## SrLuCuS3 (Cmcm), Mg_Lu, in the growth that favours it most
r2SCAN with HSE06 band edges results
E_form (EF at midgap): 0.02 eV

## Pb6B10O21 (P-1), Be_B, site 2i at 0.44 0.57 0.8, in the growth that favours it most
r2SCAN with HSE06 band edges results
remark: further charges may be stable
E_form (EF at midgap): 0.04 eV

## CsSm(CO3)2 (C2/c), Ba_Cs, in the growth that favours it most
r2SCAN with HSE06 band edges results
remark: further charges may be stable
E_form (EF at midgap): 0.44 eV

## HgCd3Se4 (P-43m), V_Se, in the growth that favours it most
r2SCAN+rVV10 with HSE06 band edges results
E_form (EF at midgap): 1.49 eV

## BaRh2Ge4S6 (Pbca), Ba vacancy, in the growth that favours it most
r2SCAN with HSE06 band edges results
remark: further charges may be stable
E_form (EF at midgap): 0.83 eV

## CaBi2HfO6 (R3), La_Ca, in the growth that favours it most
r2SCAN with HSE06 band edges results
E_form (EF at midgap): 0.53 eV

## α-silicon nitride, N_Si, site 6c at 0.08 0.51 0, in the growth that favours it most
r2SCAN with HSE06 band edges results
remark: further charges may be stable
E_form (EF at midgap): 9.44 eV

## SrAu2O4 (I4_1/a), N_O, in equilibrium with the phases into which the crystal would decompose
r2SCAN with HSE06 band edges results
E_form (EF at midgap): 3.52 eV